Computed values

gaseous OsOCl3 (name: trichlorooxoosmium) was studied in ωB97M-V//ωB97X-D3(BJ), where its spin degeneracy of the electronic ground state equals 2.
Within ωB97M-V//ωB97X-D3(BJ), gaseous C6F5⁺ (cation of: pentafluorophenyl radical) (remark: a ground state's spin is unsure; spin-contaminated) is found to have a spin degeneracy of the electronic ground state of 1.